## pristine AlN (10$\bar{1}$0) facet, Si atom (bonded to 3 H and N) of intact adsorbed SiH3(NiPr2), θ = 1.08 nm⁻²
HSE06 ΔSCF on r²SCAN+rVV10 geometries results
remark: its lab check passed, but had no case like this; at best metastable, as a reacted form is lower
Si 2p3/2 binding energy (referenced to the vacuum level of the adsorbate-free surface, calibrated to one measured line): 106.96 eV

## bare CoSi$_{2}$(111) slab whose topmost trilayer is Si–Co–Si, surface Si atom (bonded to 3 Co and 3 Si, and to Cl of the adsorbate; level with the adsorbate-free surface's top heavy atom; one of 2 alike) beside intact adsorbed AlMeCl2, θ = 0.91 nm⁻²
r²SCAN ΔSCF on r²SCAN+rVV10 geometries results
remark: its lab check passed, but had no case like this; at best metastable, as a reacted form is lower
Si 2p3/2 core-level binding energy (CLBE, Fermi-level reference, aligned to one measured peak): 99.58 eV
Si 2p3/2 CLS relative to the substrate component: 0.19 eV
ΔBE_initial(Si 2p3/2) vs. substrate peak: 0.27 eV
core-hole screening contribution to the Si 2p3/2 BE shift relative to the substrate signal: -0.08 eV